Simulation summary

Within MS2, Mn2Ge in P63/mmc (+2.25% biaxial strain in the (0001) plane) is found to have an electronic DOS in a window of about ±0.2 eV centered on the Fermi energy of 0.536 states/eV per atom, a spin polarisation of the electronic states near the Fermi level of -24.70 % and a highest spin magnetic moment among all atomic sites of 2.863 μB.
Within M06-SX, chalcostibite CuSbS2 is found to have a calculated direct band gap of 2.138 eV and a 50th-percentile optical transition energy of 4.641 eV. As measured, it has a smallest direct gap of 1.6 eV (300 K, optical absorption).
Within WC, Co5Ru4 in I4/mmm (on the lattice of Co5Pt4) is found to have an electronic DOS in a window of about ±0.2 eV centered on the Fermi energy of 1.720 states/eV per atom, a spin polarisation of the electronic states near the Fermi level of -14.07 % and a highest spin magnetic moment among all atomic sites of 1.466 μB.
Pd4Ag2ZnGa in P4/mmm was studied in PET-MAD-S 1.6 (machine-learned potential) (remark: without LO-TO splitting), where its highest optical phonon frequency at Γ equals 225 cm-1.